Calculated properties

Formula  Space group  System  Method  Remark  Result
CH2CHNH2* → CHCHNH2* + H* on Co/Si-terminated CoSi2(110)  -  -  rev-vdW-DF2  this method missed its lab check  barrier height from the adsorbed reactant to the transition state 0.91 eV; transition-state energy referenced to the vapor-phase reactant -0.62 eV
cubic Al  Fm-3m, #225  Ta randomly substituted for Al, concentration of 12.0 per 100 host sites, no thermal vibrations, isotropic average  LDA + Kubo-Greenwood on PBEsol geometries  -  residual resistivity ρ0 72.5 μΩ·cm; residual resistivity per unit defect concentration 6.0 μΩ cm per % of sites
amorphous indium gallium zinc oxide with an atomic ratio of In:Ga:Zn = 4:1:1  -  In atom (bonded to 6 O; 3.92 Å from the defect) at an O vacancy (charge 0; the missing O was bonded to 2 In, 1 Ga and 1 Zn; nearest metals Zn at 1.7 Å, Ga at 2.0 Å, In at 2.4 Å, In at 2.6 Å and Ga at 3.2 Å)  HSE06 on r²SCAN geometries  such values missed their lab check, which had only other elements; a learned potential made the glass  indium-115 quadrupolar coupling C_Q 143 MHz
ordered In0.5Ga0.5As  -  Ga primary knock-on atom (PKA), CuAu-type ordered zincblende, As_4 first-neighbour shell, 144 atoms, T = 0 K, direction [-0.41 -1 -0.02] at 41° to the closest bond, passing 1.3 Å from the As atom 4.7 Å ahead, one MD run with a 24.8 eV recoil  HSE06 on r²SCAN geometries  not checked against measurements  excess potential energy ΔE_pot over the pristine lattice at the trajectory's highest-energy snapshot 18.84 eV
dissociation of SiHCl3* into SiCl3* and H* on the Si-terminated (112) surface of tetragonal WSi2 precovered with 14.5 Si/nm²  -  lateral cell area: 1.24 nm²  harmonic transition-state theory on r²SCAN+rVV10//rev-vdW-DF2  the same calculation in rev-vdW-DF2 missed its lab check on clean surfaces' barriers; the search may have missed a lower arrangement of the layer  log10 of the probability of reaction per surface impingement from the gas at 300 °C -4.1
polar orthorhombic HfO2 (space group 29) with cation-site Ho at 18.8% and compensating O vacancies on 4.69% of the O sublattice  -  at zero stress, single quasirandom Hf26Ho6O61 supercell without domain walls, tensor axes: 1 long axis, 3 along P (P = 0 in fluorite)  r²SCAN+rVV10  not checked against measurements; the polar phase is strongly distorted  elastic modulus C11 353 GPa; elastic modulus C22 409 GPa; elastic modulus C33 407 GPa; elastic modulus C23 138 GPa; elastic modulus C13 120 GPa; elastic modulus C12 130 GPa
surface reaction N2H4(ads) → NH2NH(ads) + H(ads) on Ir(111) precovered with 1.9 ethylcyclopentadienyl groups per nm²  -  lateral cell area: 1.61 nm²  rev-vdW-DF2  this method missed its lab check on clean surfaces' barriers  barrier height from the adsorbed reactant to the transition state 0.75 eV; activation barrier for the back reaction starting from separately adsorbed products 0.83 eV
short-circuited TiN(111)/Hf0.5Zr0.5O2(001)/TiN(111) capacitor with a polar Pca2_1 film and N-terminated electrodes  -  8 cation planes thick, ordered alloy, rock-salt TiN strained to fit the film, abrupt single-domain model, polarization counted from cubic fluorite, with 1 O added for each outermost cation at its top interface  PBEsol with a finer k-mesh on r²SCAN+rVV10 geometries  not checked against measurements; an electrode reconstructed  excess energy of the P↑ state over the P↓ state 0.06 J/m²
hexagonal TaN  P-6m2, #187  (10-10) cleavage with O replacing N atoms at the fracture plane, WC-type, O at 2.95 atoms/nm² (1 per 4 primitive cells of the plane), neutral cell, cleavage between planes 1.70 Å apart, N outermost on one fracture face and Ta on the other  r²SCAN  r2SCAN probably overstates the clean faces' magnetism  decohesion energy without relaxation at a separation of 2.2 Å beyond the equilibrium interplanar spacing 5.446 J/m²; decohesion energy for complete rigid separation 5.548 J/m²
hydroxyl-terminated hexagonal La2O3(0001) with a surface OH density of 10.0 nm⁻²  -  surface O atom (bonded to 4 La; 3.1 Å below the adsorbate-free surface's top heavy atom) beside intact adsorbed HCOOH, surface coverage 0.83 nm⁻²  r²SCAN on r²SCAN+rVV10 geometries  one of several forms of this termination; the surface is metastable, as it has a lower form; at best metastable, as a reacted form is lower; a bond of the surface opens; a little less sure, as it converged slowly  Bader charge of O with the core hole (hole charge included) -0.85 e
indium zinc oxide (amorphous, 1 In per 2 Zn)  -  O atom (bonded to 2 In and 2 Zn; 3.01 Å from the defect) at an O vacancy holding two H (charge 0; as two H on metals; the missing O was bonded to 2 In and 2 Zn; nearest metals In at 2.1 Å, Zn at 2.2 Å, Zn at 2.4 Å, In at 2.8 Å and Zn at 3.0 Å)  r²SCAN  such values missed their lab check; a learned potential made the glass; includes a lasting rearrangement of the glass  oxygen-17 quadrupolar coupling C_Q 1.16 MHz; electric-field-gradient (EFG) asymmetry η 0.77
tetragonal TaTiN2  I41/amd, #141  O bound to the Ta vacancy, O next to 1 Ti and 2 Ta and 3 N, one Ti atom moved from its own site to a site of Ta, including the vacancy's formation, O taken from H2O with release of H2, removed Ta referred to the pure element  RPBE on rescaled r²SCAN geometries  not checked against measurements; the real crystal is probably full of vacancies, unlike this ideal one  energy of solution ΔE_sol (ZPE not included) 2.41 eV; heat of solution with the ZPE correction calculated in r2SCAN 2.23 eV
monoclinic ZrO2  -  aluminum-calcium pair (Al_Zr–Ca_Zr), charge -3, atom: O with 1 Al at 1.83 Å, 1 Zr at 2.02 Å and 1 Ca at 2.33 Å, 1.8 Å from the defect  r²SCAN  -  ground-state partial charge on oxygen from Bader analysis -1.44 e; Δq_Bader(O) relative to the pristine bulk -0.14 e
reaction between surface-bound RuCl4 and Al that leaves RuCl3 and AlCl adsorbed on a RuAl(110) surface terminated by both aluminum and ruthenium  -  -  r²SCAN+rVV10//rev-vdW-DF2  this method puts whole depositions too far uphill; the slab's lower magnetic state isn't used  reaction energy with each species adsorbed separately -0.06 eV
clean AlN(0001)-2×2 with Al adatoms  -  neutral Y atom on Al's site, 1.00 nm² cell  r²SCAN+rVV10  includes a rearrangement of the surface; its k-points omit Γ, so the gap may be too wide  highest occupied level of the slab (with Y in the fifth atomic layer, relative to vacuum) -4.43 eV; lowest unoccupied level of the slab (with Y in the fifth atomic layer, relative to vacuum) -3.01 eV
gaseous Ga(OAc)2  -  name: bis(acetato)gallium  binary-encounter-Bethe (BEB) theory on Hartree-Fock orbitals with an ωB97M-V threshold  this method missed its lab check  σ_max (total electron-impact ionization) 15.8 Å²
the second transition state in the aqueous cleavage of the Si-Ge bond of Si(OH)2F-GeH3 (a cluster model of SiGe) by OH⁻  -  3 further explicit waters, etchant at 1 mol/L, associative path; at this point: Si-Ge breaks  ωB97M-V/SMD//B3LYP-D4  -  Wiberg bond index of the Si–Ge bond to the leaving group 0.37; IAO partial charge of the central Si 1.85 e; IAO charge on the leaving Ge -0.29 e
reaction AlH(N(CH3)3)* → Al(N(CH3)3)* + H* on Al/Cu-terminated η2-CuAl(001) (axes b < c < a)  -  -  rev-vdW-DF2  this method puts whole depositions too far uphill  reaction energy with each species adsorbed separately 0.18 eV
aqueous oxidation of the Si-Si bond of SiH-Si under the dimer of a nine-atom cage cut from Si(100) and capped with H (a cluster model of silicon) by peracetic acid  -  stepwise oxidation mechanism, 3 additional explicit waters, etchant concentration 1 mol/L  ωB97M-V/SMD//B3LYP-D4  this method missed its lab check  electronic part (gas phase) of the Gibbs activation barrier at 25 °C 101.5 kJ mol⁻¹; continuum solvation contribution to the Gibbs energy of activation at 25 °C -45.5 kJ mol⁻¹; zero-point vibrational energy (ZPVE) contribution to the Gibbs energy of activation at 25 °C -2.6 kJ mol⁻¹; thermal enthalpy part of the Gibbs energy barrier at 25 °C 0.6 kJ mol⁻¹; −TΔ‡S (25 °C) 54.4 kJ mol⁻¹
bare Ge(100), with buckled dimers (p(2×2))  -  band of the Mo-O stretch of O bonded to Ge and Mo (one mode per cell) at the reacting site after the step MoO2Cl* → MoO2* + Cl* (earlier: MoO2Cl2 dissociates at its bond to Cl), 1.3 nm² cell  rev-vdW-DF2  the product may have lower forms  bond length averaged over the stretching bonds 1.881 Å
adsorbed MoF6 on clean GaN(10-10)  -  molecularly adsorbed at 1.01 per nm²  r²SCAN+rVV10  not checked against measurements  adsorption energy (negative if bound) -2.93 eV
O vacancy close to the interface between SiO2 and 4H-SiC(1-100)  -  layer: amorphous SiO2, distance from interface 1: 0.4 Å, bonded atoms: 2 Si  HSE06  one site in one model; this method missed its lab check  ε(+2/0) − E_VBM, 4H-SiC 0.38 eV; E_CBM − ε(+2/0) in 4H-SiC 2.75 eV; ε(+2/0) − E_VBM, a-SiO2 2.54 eV; EC − Et (+2/0, a-SiO2) 4.93 eV
InGaZnO4 (amorphous, low density, 5.53 g/cm³)  -  O atom (bonded to 1 In and 2 Ga; 2.84 Å from the defect) at interstitial H (charge +1; as a hydroxyl; nearest metals In at 2.7 Å, In at 2.8 Å, In at 3.0 Å, Ga at 3.2 Å and Ga at 3.3 Å)  r²SCAN  such values missed their lab check; a learned potential made the glass; includes a lasting rearrangement of the glass  oxygen-17 quadrupolar coupling C_Q 5.22 MHz; electric-field-gradient (EFG) asymmetry η 0.37
GaN (P63mc) with Sn on 2.78% of the N sites (1.2×10²¹ cm⁻³)  -  periodic array of neutral dopants, at the undoped r2SCAN lattice, no spin-orbit coupling  TASK on r²SCAN geometries  not checked against measurements  CBM weight on Sn 0.8 %; exchange splitting of the conduction band minimum (minority minus majority spin) 0.015 eV
triclinic ordered GeSe0.25S0.75  P-1, #2  tantalum interstitial, alloy with an ordered atomic arrangement  G₀W₀@r²SCAN + r²SCAN+rVV10 relaxation energies  a lower state may be missing; spin-orbit coupling matters here, and is left out; less sure for a partly filled d or f shell; a charge may not be stable; not converged with the cell's size; not checked against measurements  double donor level (2+/+) above Ev 0.86 eV; donor level (+/0) above Ev 1.03 eV
amorphous indium gallium zinc oxide with an atomic ratio of In:Ga:Zn = 5:1:6  -  O atom (bonded to 2 In and 2 Zn; 2.64 Å from the defect) at an O vacancy (charge +2; the missing O was bonded to 1 In and 3 Zn; nearest metals Zn at 2.2 Å, In at 2.3 Å, Zn at 2.3 Å, Zn at 2.9 Å and Zn at 3.7 Å)  LAK on r²SCAN geometries  such values missed their lab check; a learned potential made the glass; includes a lasting rearrangement of the glass  oxygen-17 quadrupolar coupling C_Q 2.57 MHz
Ge-substituted Al dangling bond (three N back-bonds) near the Si3N4/polar Al0.25Ga0.75N interface  -  depth 0.7 Å in Al0.25Ga0.75N from interface 1 between metal-polar (0001) Al0.25Ga0.75N and Si3N4  HSE06  one site in one model  net spin moment of the cell at charge +1 1 μ_B; minimum bond length at the Ge atom (Ge–N bond), charge state +1 1.909 Å; IAO partial charge on Ge (charge state +1) 0.93 e; maximum Hirshfeld spin moment on a single atom (Ge), charge state +1 0.48 μ_B
carbon adsorbed on Cu(111) at a coverage of 0.25 monolayer  -  -  RPBE  the added element's arrangement is assumed  work function φ 5.46 eV
amorphous In-Ga-Zn oxide (In:Ga:Zn = 2:1:3)  -  O atom (bonded to 1 In and 2 Zn; 3.66 Å from the defect) at interstitial H (charge +1; as a hydroxyl; nearest metals Zn at 2.3 Å, Zn at 2.5 Å, Zn at 2.5 Å, Zn at 2.6 Å and Ga at 2.8 Å)  HSE06 on r²SCAN geometries  such values missed their lab check; a learned potential made the glass  oxygen-17 quadrupolar coupling C_Q 5.61 MHz
Si-N bond-breaking reaction in wet etching of silicon nitride by aqueous F⁻ (cluster model Si(NHSiH3)F2-NHSiH3)  -  extra explicit waters: 3, etchant: 1 M, mechanism: associative, path: alternative to the lowest found  LC-ωPBE-D3(BJ)/SMD//B3LYP-D4  this method missed its lab check; ωB97M-V's Si-N barriers are far below those from measured etch rates  effective activation Gibbs energy at 25 °C (maximum rise above the lowest preceding minimum, reactants included) 64.5 kJ mol⁻¹
3C-GaP  -  silicon-tellurium pair (Si_Ga–Te_P), charge +1, spin 1/2, about C3v symmetry, nucleus: Ga with 4 P at 2.35 to 2.39 Å, 3.93 Å from the atom with the most spin, mean of 6 alike  r²SCAN on HSE06 geometries  this charge is never the stable one  net unpaired spin inside the atomic Voronoi polyhedron 0.017 electrons
second transition state in the aqueous cleavage of the Si-N bond of Si(NHSiH3)(NH2)2-NH2 (a silicon nitride cluster model) by HF with H3PO4  -  3 further explicit waters, etchant at 1 mol/L, its parts already together, associative path; at this point: Si-F forms and H transfer  B3LYP-D4/C-PCM  -  Si–N distance to the leaving group 1.942 Å; imaginary-mode frequency νi (magnitude) 188 cm^-1; length of the forming Si–F bond 2.178 Å; bond angle between the attacking and departing groups 77 deg